DFT results

Q: What does DFT-r2SCAN give for a neutral Ni vacancy defect (Vac<sub>Ni</sub>) in tetragonal Ti<sub>2</sub>Ir<sub>9</sub>Ni (P4/mmm) (48-atom cell, chemical potentials of the pure elements)?
A: The formation energy is 1.65 eV.

Q: What does optB88-vdW give for a (100) slab of orthorhombic YSc<sub>2</sub>N<sub>3</sub> (Pmmn) (film thickness 9.7 Å)?
A: The electron affinity χ is 2.76 eV.

Q: What does DFT-r2SCAN give for a (010) slab of monoclinic In<sub>4</sub>AsSb<sub>3</sub> (C2/m) (film thickness 8.3 Å)?
A: The average nearest-neighbor distance is 2.838 Å, the height difference between the highest and lowest nuclei in the film is 6.617 Å and the minimum interatomic distance is 2.720 Å.

Task: estimate the DFT-r2SCAN result for Cd substituting for Ag (Cd<sub>Ag</sub>) in monoclinic AgP<sub>3</sub>O<sub>8</sub> (C2/m) (site fraction 1/4).
Answer: net spin magnetisation per cell 1 μ_B and largest single-site spin moment (m<sub>max</sub>) 0.288 μ_B

Task: estimate the N12 result for the (110) surface of MnGa2O4 (C2/m) (11.5 Å film) (remark: not the ground state).
Answer: magnetization M 0.71 Bohr magnetons per atom

Task: estimate the DFT-r2SCAN result for a neutral Pd vacancy defect (Vac<sub>Pd</sub>) in tetragonal PtPdCu<sub>6</sub> (P4/mmm) (supercell size: 32 atoms).
Answer: average outward breathing displacement of the defect's nearest neighbours -0.051 Å and maximum host-atom displacement 0.053 Å

Q: What does DFT-PBEsol give for As substituting for N (As<sub>N</sub>) (site 2 of 2) in triclinic MgSc<sub>3</sub>N (P1) (site fraction 1/6)?
A: The density of electronic states g(E) within roughly 0.4 eV on either side of the Fermi level is 0.980 states/eV per atom.

Q: What does DFT-HSE06 give for a (010) slab of orthorhombic MnRhP (Pnma) (film thickness 7.2 Å)?
A: The density of electronic states g(E) within roughly 0.2 eV on either side of the Fermi level is 0.325 states/eV per atom and the spin polarization around the Fermi energy is -0.40 %.

Task: estimate the vdW-DF2 result for a neutral In vacancy defect (Vac<sub>In</sub>) in rhombohedral In<sub>2</sub>Ga<sub>2</sub>PSb<sub>3</sub> (R-3m) (supercell size: 32 atoms).
Answer: density of electronic states g(E) within roughly 0.4 eV on either side of the Fermi level 0.532 states/eV per atom

Task: estimate the DFT-r2SCAN result for rhombohedral LiFeHfTiO<sub>6</sub> (R3).
Answer: bulk modulus 148 GPa

Q: What does OFR2 give for tetragonal Sc<sub>10</sub>SnSiSe<sub>8</sub> (P4/m)?
A: The density of electronic states g(E) within roughly 0.4 eV on either side of the Fermi level is 0.507 states/eV per atom.

Q: What does DFT-PBEsol give for hexagonal Y<sub>8</sub>Te (P-62m)?
A: The density of electronic states g(E) within roughly 0.4 eV on either side of the Fermi level is 1.273 states/eV per atom.

Task: estimate the DFT-r2SCAN result for the (110) surface of NdIrP (I41md) (4.3 Å film).
Answer: magnetization M 1.10 Bohr magnetons per atom

Task: estimate the HISS result for a (110) slab of cubic Mn<sub>2</sub>FeGe (F-43m) (film thickness 4.0 Å) (remark: doubtful).
Answer: work function 4.15 eV

Q: What does DFT-PBEsol give for Au substituting for Pd in PdNi3GeSi3 (R3) (1 in 4)?
A: The substitution energy E<sub>sub</sub> is 2.01 eV.

Q: What does r²SCAN+rVV10 give for Fe substituting for Co (site 1 of 4) in Co4Si5 (P21/m) (1 in 16)?
A: The density of electronic states g(E) within roughly 0.4 eV on either side of the Fermi level is 0.376 states/eV per atom.